First-principles data

When Ca2CrNbO6 in P21/c is calculated with r2SCAN, the highest magnetic moment on any atom is 2.35 Bohr magnetons, the μ0M is 0.00 T and the ferromagnetic stabilization energy relative to the lowest competing magnetic order is -18 meV per magnetic atom.
We ran r2SCAN on the manganese niobium chloride MnNbCl6 in #163 (remark: the magnetic order is undecided) and found that its highest magnetic moment on any atom is 4.44 Bohr magnetons, its μ0M is 0.33 T and its ferromagnetic stabilization energy relative to the lowest competing magnetic order is 0.0 meV per magnetic atom.
When the cobalt zirconium nitride CoZr31N32 in #221 is calculated with r2SCAN (remark: the magnetic order is undecided), the highest magnetic moment on any atom is 2.06 Bohr magnetons, the μ0M is 0.04 T, the magnitude of the spin polarisation of the Fermi-level density of states is 2 % and the ferromagnetic stabilization energy relative to the lowest competing magnetic order is -5 meV per magnetic atom.
When Sc7W12MoO48 in P1 is calculated with r2SCAN (remark: the magnetic order is undecided), the highest magnetic moment on any atom is 1.52 Bohr magnetons, the μ0M is 0.03 T and the ferromagnetic stabilization energy relative to the lowest competing magnetic order is 0.0 meV per magnetic atom.
We ran r²SCAN+rVV10 on EuTl3 in P63/mmc and found that its highest magnetic moment on any atom is 6.90 Bohr magnetons, its μ0M is 0.00 T, its magnitude of the spin polarisation of the Fermi-level density of states is 0.00 % and its ferromagnetic stabilization energy relative to the lowest competing magnetic order is -11 meV per magnetic atom.
When the vanadium aluminum nitride V2AlN in #194 is calculated with r²SCAN+rVV10, the highest magnetic moment on any atom is 0.69 Bohr magnetons, the μ0M is 0.00 T, the magnitude of the spin polarisation of the Fermi-level density of states is 0.00 % and the ferromagnetic stabilization energy relative to the lowest competing magnetic order is -11 meV per magnetic atom.
We ran r2SCAN on Ni13Pd2 intermetallic in #2 and found that its highest magnetic moment on any atom is 0.84 Bohr magnetons, its μ0M is 0.69 T, its magnitude of the spin polarisation of the Fermi-level density of states is 76 % and its ferromagnetic stabilization energy relative to the lowest competing magnetic order is 121 meV per magnetic atom.
When Fe3Rh3Sn2 intermetallic in #47 is calculated with r2SCAN, the highest magnetic moment on any atom is 3.27 Bohr magnetons, the μ0M is 0.00 T, the magnitude of the spin polarisation of the Fermi-level density of states is 0.00 % and the ferromagnetic stabilization energy relative to the lowest competing magnetic order is -10 meV per magnetic atom.
We ran r2SCAN on the copper manganese telluride Cu3Mn3Te8 in #166 and found that its highest magnetic moment on any atom is 3.84 Bohr magnetons, its μ0M is 0.34 T, its magnitude of the spin polarisation of the Fermi-level density of states is 21 % and its ferromagnetic stabilization energy relative to the lowest competing magnetic order is 36 meV per magnetic atom.
When the zinc iron oxide ZnFe2O4 in #74 is calculated with r²SCAN+U, the highest magnetic moment on any atom is 3.96 Bohr magnetons, the μ0M is 0.00 T and the ferromagnetic stabilization energy relative to the lowest competing magnetic order is -200 meV per magnetic atom. In experiments on ZnFe2O4 (spinel, Fd-3m), the ordered moment is 4 μB (for Fe, extrapolated to 0 K) and the saturation magnetisation is 0.276 T (film, nanostructure, sputtered, annealed 300 C in air, nanocrystalline, cation-disordered, field in plane).
When CuCrAs2Se6 in #5 is calculated with r²SCAN+rVV10 (remark: the magnetic order is undecided), the highest magnetic moment on any atom is 2.85 Bohr magnetons, the μ0M is 0.15 T and the ferromagnetic stabilization energy relative to the lowest competing magnetic order is 0.0 meV per magnetic atom.
When the gadolinium yttrium oxide GdYO2 in #194 is calculated with r2SCAN, the highest magnetic moment on any atom is 6.91 Bohr magnetons, the μ0M is 0.00 T, the magnitude of the spin polarisation of the Fermi-level density of states is 0.00 % and the ferromagnetic stabilization energy relative to the lowest competing magnetic order is -37 meV per magnetic atom.